The (100) surface of Ag8In (I4/mmm) (8.7 Å film) was studied in vdW-DF2, where its work function equals 4.31 eV. Within vdW-DF, a Sr dopant on a Ca site (Sr_Ca) in calcium orthostannate (Ca2SnO4) (Pbam) (1 in 8) (remark: doubtful: it includes the strain energy of another functional's geometry) is found to have a substitution energy of 0.45 eV. Within PBEsol, a neutral Sr interstitial in Sr2MgAu3Al4 (P-4m2) (30-atom cell) is found to have a density of states within about 0.4 eV of the Fermi level of 0.440 states/eV per atom. Within PBEsol, the (010) surface of Ca3Mg2Ga (Cmmm) (16.1 Å film) is found to have a density of states within about 0.2 eV of the Fermi level of 0.704 states/eV per atom. A neutral Ge antisite on the Sc site (Ge_Sc) in Sc2HfPd3Ge3 (Amm2) (36-atom cell, from the pure elements) was studied in r2SCAN, where its formation energy equals 3.57 eV. A neutral vacant Ba site (Va_Ba) (next to 4 Ba and 4 Sr) in ordered Ba0.75Sr0.25 (Cmcm) (32-atom cell) was studied in optB88-vdW, where its density of states within about 0.4 eV of the Fermi level equals 1.475 states/eV per atom. Within HSE06, the (110) surface of Pt2Pd3Cu (P4/mmm) (7.8 Å film) is found to have a work function of 5.29 eV. A neutral vacant Pd site (Va_Pd) (site 1 of 2) in PtPd2Te3Se3 (P3m1) (36-atom cell, from the pure elements) was studied in r2SCAN, where its formation energy equals 2.20 eV. Within WC, an Y dopant on a La site (Y_La) in La2FeSnO6 (R-3) (1 in 6) (remark: not the ground state) is found to have a net spin moment of the cell of 12 μB and a largest spin moment on one atom of 3.587 μB. Within r2SCAN, a Ni dopant on an Al site (Ni_Al) in ScAl2Si (P4/mmm) (1 in 16) is found to have a substitution energy of -0.68 eV. Within HSE12, a neutral vacant Al site (Va_Al) (site 2 of 2) in Ti2NbRu6Al3 (C2/m) (24-atom cell) is found to have a density of states within about 0.4 eV of the Fermi level of 0.485 states/eV per atom. Within LDA, a Mg dopant on an Ag site (Mg_Ag) (site 1 of 2) in AgCrTiS4 (P2/m) (1 in 4) (remark: doubtful: the moment doesn't fit the electron count, so bands are partly filled on this k-mesh) is found to have a computed gap between filled and empty levels of 0.000 eV. Within HISS, the (100) surface of HfTaNb (I4mm) (8.4 Å film) (remark: doubtful: it includes the strain energy of another functional's geometry) is found to have a surface energy of 2.20 J/m². Co2Pt5Ni3 (C2/m) was studied in PBEsol, where its density of states within about 0.2 eV of the Fermi level equals 1.251 states/eV per atom, its spin polarisation near the Fermi level equals -56.15 %, its shear modulus (Hill average) equals 115.0 GPa, its Young's modulus (Hill average) equals 299.8 GPa, its largest spin moment on one atom equals 1.949 μB and its Poisson's ratio (Hill average) equals 0.303. Within r²SCAN+SOC, a neutral vacant Se site (Va_Se) (3-fold site) in LaRh6Se8 (R-3) (30-atom cell, from the pure elements) (remark: doubtful: it includes the strain energy of another functional's geometry) is found to have a formation energy of 2.19 eV. A Cr dopant on a Nb site (Cr_Nb) (4-fold site) in pentaniobium trisilicide (Nb5Si3) (Fmmm) (1 in 20) was studied in r2SCAN, where its density of states within about 0.4 eV of the Fermi level equals 0.387 states/eV per atom, its spin polarisation near the Fermi level equals 8.95 %, its net spin moment of the cell equals 1.874 μB and its largest spin moment on one atom equals 2.372 μB. HfFePd6 (P4/mmm) was studied in PBEsol+DMFT, where its largest lasting moment of a d shell in the paramagnet equals 2.981 μB and its largest instantaneous moment of a d shell equals 3.084 μB. Ba3SrSnS5 (Cm) was studied in r2SCAN, where its median energy of the optical transitions equals 5.116 eV. Within sX-LDA, LaIr2B2C (I4/mmm) is found to have a computed band gap of 0.00 eV. Within GAM, BaFeNiP2O8 (R3) is found to have a density of states within about 0.4 eV of the Fermi level of 0.469 states/eV per atom, a spin polarisation near the Fermi level of -100 % and a largest spin moment on one atom of 3.752 μB. Within HSE06, the (110) surface of Ti2MoCu (Fm-3m) (8.7 Å film) is found to have a computed band gap of 0.00 eV. Within r2SCAN, a (101) surface slab of Pt4Ag (about 10 Å thick ({531} on the underlying cubic axes)) is found to have a work function of 5.16 eV. Within PBEsol, the (001) surface of vanadium(III) oxyfluoride (VOF) (Pnma) (10.3 Å film) is found to have a surface energy of 1.74 J/m². I substituting for Te in Sr2TeH2 (I4/mmm) (1 in 9) was studied in PBEsol, where its substitution energy equals 0.47 eV. Within PBEsol, the (110) surface of RuCuAl3 (I4mm) (8.8 Å film) (remark: doubtful) is found to have a density of states within about 0.2 eV of the Fermi level of 0.398 states/eV per atom. The (110) surface of cubic mercury(II) fluoride (15.7 Å film) was studied in HSE06, where its ionization energy equals 8.44 eV. Within SevenNet-l3i5 (machine-learned potential), a Cd dopant on a Tl site (Cd_Tl) (6-fold site) in Nb2Tl5S4Cl9 (Immm) (1 in 10) is found to have a substitution energy of 0.17 eV. Within HISS, Mg9Zr3Zn2Cu22 (Cm) (close pair) is found to have a density of states within about 0.4 eV of the Fermi level of 0.318 states/eV per atom. The (11-20) surface of GaAl3N2P2 (P3m1) (7.0 Å film) was studied in GAM, where its ionization energy equals 5.33 eV. A Cu dopant on a Pt site (Cu_Pt) in a sheet of PtPdTe3S (1 in 4) was studied in rVV10, where its density of states within about 0.4 eV of the Fermi level equals 0.493 states/eV per atom. The (010) surface of Ga3PAs2 (Cmc2_1) (10.2 Å film) was studied in HSE06, where its electron affinity equals 3.62 eV. Within PBEsol, a neutral Zn-on-Ga antisite in ZnGaAlSe3Te (P1) (35-atom cell, from the pure elements) is found to have a formation energy of 0.79 eV.